r2SCAN meta-GGA gives LiYb2Cl5 (lithium ytterbium chloride) (C2/c) a n(Yb 5d) per atom summed over filled states of 0.9, an Yb 5d-band center vs. VBM (occupied states) of -6.52 eV, a n(Yb 4f) per atom summed over filled states of 14, an Yb 4f-band center vs. VBM (occupied states) of -0.06 eV, a n(Cl 3p) per atom summed over filled states of 5.5 and a Cl 3p-band center vs. VBM (occupied states) of -6.07 eV. r2SCAN meta-GGA gives Rb7N12Se (R-3) a n(Rb 4p) per atom summed over filled states of 6.0, an occupied Rb 4p band centre relative to EF of -13.19 eV, a n(N 2p) per atom summed over filled states of 3.3, an occupied N 2p band centre relative to EF of -7.68 eV, a n(Se 4p) per atom summed over filled states of 5.4 and an occupied Se 4p band centre relative to EF of -2.12 eV. r²SCAN+rVV10 gives C5H6AgNO3 (P21) a n(Ag 4d) per atom summed over filled states of 9.8, an Ag 4d-band center vs. VBM (occupied states) of -1.96 eV, a n(C 2p) per atom summed over filled states of 2.5, a C 2p-band center vs. VBM (occupied states) of -5.69 eV, a n(O 2p) per atom summed over filled states of 4.7 and an O 2p-band center vs. VBM (occupied states) of -4.01 eV. r2SCAN meta-GGA gives Ta4Ga2CN (P-3m1) a n(C 2p) per atom summed over filled states of 3.2, an occupied C 2p band centre relative to EF of -5.46 eV, a n(N 2p) per atom summed over filled states of 4.1 and an occupied N 2p band centre relative to EF of -6.60 eV. r²SCAN+U gives MnIn2O5 (Pnma) a n(Mn 3d) per atom summed over filled states of 4.8, a Mn 3d-band center vs. VBM (occupied states) of -3.84 eV, a n(In 5s) per atom summed over filled states of 0.6, an In 5s-band center vs. VBM (occupied states) of -5.07 eV, a n(In 5p) per atom summed over filled states of 0.7 and an In 5p-band center vs. VBM (occupied states) of -3.37 eV. r2SCAN meta-GGA predicts that NbMoB2 (niobium molybdenum boride) (Pmc21) has a n(Nb 4d) per atom summed over filled states of 4.1, an occupied Nb 4d band centre relative to EF of -3.63 eV, a n(Mo 4d) per atom summed over filled states of 5.1, an occupied Mo 4d band centre relative to EF of -3.52 eV, a n(B 2p) per atom summed over filled states of 2.5 and an occupied B 2p band centre relative to EF of -4.96 eV. r²SCAN+rVV10 predicts that RbYHgBr6 (P-31c) has a n(Rb 4p) per atom summed over filled states of 6.0, a Rb 4p-band center vs. VBM (occupied states) of -9.06 eV, a n(Y 4d) per atom summed over filled states of 1.6, a n(Hg 5d) per atom summed over filled states of 10, a Hg 5d-band center vs. VBM (occupied states) of -5.29 eV and a n(Br 4p) per atom summed over filled states of 5.5. r2SCAN meta-GGA gives intermetallic YPtGa6 (P4/mmm) a n(Y 4d) per atom summed over filled states of 2.0, an occupied Y 4d band centre relative to EF of -2.79 eV, a n(Pt 5d) per atom summed over filled states of 8.9, an occupied Pt 5d band centre relative to EF of -4.35 eV, a n(Ga 4s) per atom summed over filled states of 1.0 and an occupied Ga 4s band centre relative to EF of -7.22 eV. r2SCAN meta-GGA predicts that La3Ni7Ge4 (lanthanum nickel germanide) (C2/m) has a n(Ge 4s) per atom summed over filled states of 1.4, an occupied Ge 4s band centre relative to EF of -9.02 eV, a n(Ge 4p) per atom summed over filled states of 3.0 and an occupied Ge 4p band centre relative to EF of -3.32 eV. r2SCAN meta-GGA gives CaLaAuGe (calcium lanthanum gold germanide) (F-43m) a n(La 5d) per atom summed over filled states of 2.3, an occupied La 5d band centre relative to EF of -2.75 eV, a n(La 4f) per atom summed over filled states of 0.2, an occupied La 4f band centre relative to EF of -1.78 eV, a n(Au 5d) per atom summed over filled states of 9.7 and an occupied Au 5d band centre relative to EF of -4.82 eV. r²SCAN+rVV10 gives C3H7ClFN (P21/c) a n(Cl 3p) per atom summed over filled states of 5.7, a Cl 3p-band center vs. VBM (occupied states) of -0.44 eV, a n(F 2p) per atom summed over filled states of 5.3 and a F 2p-band center vs. VBM (occupied states) of -4.77 eV. r2SCAN meta-GGA gives intermetallic Ag4AuSn (Amm2) a n(Ag 4d) per atom summed over filled states of 9.9, an occupied Ag 4d band centre relative to EF of -4.95 eV, a n(Au 5d) per atom summed over filled states of 9.8, an occupied Au 5d band centre relative to EF of -4.21 eV, a n(Sn 5s) per atom summed over filled states of 1.6 and an occupied Sn 5s band centre relative to EF of -7.44 eV. r²SCAN+rVV10 predicts that Sr4SnS5 (strontium tin sulfide) (I4) has a n(Sn 5s) per atom summed over filled states of 1.9, a Sn 5s-band center vs. VBM (occupied states) of -5.16 eV, a n(Sn 5p) per atom summed over filled states of 1.7, a n(S 3p) per atom summed over filled states of 5.3 and a S 3p-band center vs. VBM (occupied states) of -2.18 eV. r2SCAN meta-GGA predicts that BaMgPt2Si2 (barium magnesium platinum silicide) (P-3m1) has a n(Ba 5p) per atom summed over filled states of 6.0, an occupied Ba 5p band centre relative to EF of -13.61 eV, a n(Pt 5d) per atom summed over filled states of 9.1, an occupied Pt 5d band centre relative to EF of -3.87 eV, a n(Si 3p) per atom summed over filled states of 3.3 and an occupied Si 3p band centre relative to EF of -3.48 eV. r2SCAN meta-GGA gives intermetallic Sr2Rh4InBi3 (P-4m2) a n(Rh 4d) per atom summed over filled states of 8.6, an occupied Rh 4d band centre relative to EF of -2.21 eV, a n(In 5s) per atom summed over filled states of 1.3, an occupied In 5s band centre relative to EF of -5.86 eV, a n(In 5p) per atom summed over filled states of 2.1 and an occupied In 5p band centre relative to EF of -2.80 eV. r2SCAN meta-GGA predicts that ordered HfSb0.5As0.5 (P63/mmc) has a n(As 4s) per atom summed over filled states of 1.4, an occupied As 4s band centre relative to EF of -12.47 eV, a n(As 4p) per atom summed over filled states of 3.7 and an occupied As 4p band centre relative to EF of -4.50 eV. r2SCAN meta-GGA gives intermetallic LaNiCu11 (C2/m) a n(Cu 3d) per atom summed over filled states of 9.8 and an occupied Cu 3d band centre relative to EF of -3.07 eV. r²SCAN+rVV10 predicts that HS2IO8 (P21/c) has a n(H 1s) per atom summed over filled states of 0.4, a H 1s-band center vs. VBM (occupied states) of -8.99 eV, a n(S 3p) per atom summed over filled states of 1.3, a S 3p-band center vs. VBM (occupied states) of -6.46 eV, a n(I 5p) per atom summed over filled states of 3.3 and an I 5p-band center vs. VBM (occupied states) of -3.02 eV. r²SCAN+U gives CdCoPuO6 (cadmium cobalt plutonium oxide) (P-31c) a n(Cd 4d) per atom summed over filled states of 9.9, a Cd 4d-band center vs. VBM (occupied states) of -6.64 eV, a n(Co 3d) per atom summed over filled states of 7.1, a Co 3d-band center vs. VBM (occupied states) of -2.48 eV, a n(Pu 6d) per atom summed over filled states of 1.6 and a Pu 6d-band center vs. VBM (occupied states) of -4.23 eV. r2SCAN meta-GGA gives intermetallic Ag3Au2Sn (Fddd) a n(Sn 5p) per atom summed over filled states of 3.1 and an occupied Sn 5p band centre relative to EF of -3.80 eV. r2SCAN meta-GGA gives intermetallic Sm5Rh4 (Pnma) a n(Sm 5d) per atom summed over filled states of 2.0, an occupied Sm 5d band centre relative to EF of -2.27 eV, a n(Rh 4d) per atom summed over filled states of 8.4 and an occupied Rh 4d band centre relative to EF of -2.33 eV. r2SCAN meta-GGA predicts that intermetallic Ca3Ag (Cmcm) has a n(Ag 4d) per atom summed over filled states of 9.9 and an occupied Ag 4d band centre relative to EF of -5.09 eV. r2SCAN meta-GGA predicts that intermetallic Y2Pt6Ga (C2/m) has a n(Y 4d) per atom summed over filled states of 1.9, an occupied Y 4d band centre relative to EF of -3.25 eV, a n(Pt 5d) per atom summed over filled states of 9.0, an occupied Pt 5d band centre relative to EF of -3.41 eV, a n(Ga 4s) per atom summed over filled states of 1.1 and an occupied Ga 4s band centre relative to EF of -7.99 eV. r2SCAN meta-GGA predicts that EuPt2H6 (europium platinum hydride) (P4/mmm) has a n(H 1s) per atom summed over filled states of 1.1 and an occupied H 1s band centre relative to EF of -6.17 eV.